According to HSE06 on r²SCAN+rVV10 geometries, paired Y_Hf and V_O at the 180° DW on (010) in o-HfO2 (Pca2_1) (with the tetragonal pattern reversed and the polar layers in register, which is locally Pbca, charge +1, defect at (0, 0, 0) and (-0.25, -0.25, 0.25) of the non-polar parent's cell, 3-fold O site, one defect per 53 Å² of wall) (remark: not checked against measurements; uncorrected for its images' field, which can attract the wall; the defect changes its form as the wall passes) has an absolute energy difference between the two domains of 0.001 eV.